DFT results

At the GW (G₀W₀@r2SCAN) level, MgCdHgZnS4 [#6] shows a calculated Eg of 2.5 eV. At the MACE-MPA-0 (machine-learned potential) level, LaScAs [#129] shows a formation energy from the elements of -1.0 eV/atom.